Calculated properties

| crystal | system | theory | remark | transition level above valence band of monoclinic HfO2 (0/-1) [eV] | transition level above valence band of monoclinic HfO2 (-1/-2) [eV] |
|---|---|---|---|---|---|
| Ge on Hf's site near the interface of monoclinic HfO2(001) on amorphous SiO2 | d = 0.5 Å from interface 2 into the monoclinic HfO2 layer, site with 7 O nearest neighbours | r²SCAN | one site in one model; a metastable level in HSE06; the same calculation in HSE06 missed its lab check | 3.67 | 3.03 |